First-principles data

According to r²SCAN+rVV10, the reaction O-H* + Ru(tmm)(CO)3 → O-Ru(CO)3(tmm·H)* (Ru(tmm)(CO)3 = tricarbonyl(trimethylenemethane)ruthenium) at a full inhibitor layer of benzotriazole (bound by benzotriazole + OH* → C6H4N3* + H2O; 2.1 per nm²) on amorphous SiO2 with 4.1 OH/nm² (1.45 nm² surface unit cell) (remark: one patch of a glass that a learned potential made; the slab has a lower form) has a Bader charge of the reacting O atom at the transition state of -1.50 e, a Bader charge of the reacting H atom at the transition state of 0.27 e, a Bader charge of the reacting Ru atom at the transition state of 0.98 e and a Bader charge of the reacting C atom at the transition state of -0.19 e.
At the r²SCAN+rVV10 level, the reaction O-H* + MoOF4 → O-MoOF3* + HF at a full inhibitor layer of acetylacetone (enol) (bound by Hacac + OH* → C5H7O2* + H2O; 3.6 per nm²), less one molecule per cell, on amorphous Al2O3 with 7.2 OH/nm² (1.11 nm² surface unit cell) (remark: one patch of a glass that a learned potential made; the slab has a lower form) shows a Bader charge of the reacting O atom at the transition state of -1.24 e, a Bader charge of the reacting H atom at the transition state of 0.66 e, a Bader charge of the reacting Mo atom at the transition state of 2.97 e and a Bader charge of the reacting F atom at the transition state of -0.77 e.
According to r²SCAN+rVV10, the reaction Ru(tmm)(CO)3 → Ru(tmm)(CO)2* + CO (Ru(tmm)(CO)3 = tricarbonyl(trimethylenemethane)ruthenium) on amorphous HfO2 with 6.7 OH/nm² (1.19 nm² surface unit cell) (remark: one patch of a glass that a learned potential made) has a Bader charge of the reacting O atom at the transition state of -1.25 e, a Bader charge of the reacting Ru atom at the transition state of 0.88 e and a Bader charge of the reacting C atom at the transition state of 1.02 e.
At the r²SCAN+rVV10 level, the reaction Hf(NMe2)4 → HfC8H24N4(H2)* (in which the surface's O-H bond parts, with what it took from the surface in brackets; Hf(NMe2)4 = tetrakis(dimethylamido)hafnium) at a full inhibitor layer of (dimethylamino)trimethylsilane (bound by SiMe3(NMe2) + H* → SiC3H9* + C2H7N; 2.7 per nm²), less one molecule per cell, on native oxide of tungsten, modeled as amorphous WO3 with 4.1 OH per nm² (1.46 nm² surface unit cell) (remark: an unconfirmed saddle; one patch of a glass that a learned potential made) shows a Bader charge of the reacting O atom at the transition state of -1.16 e.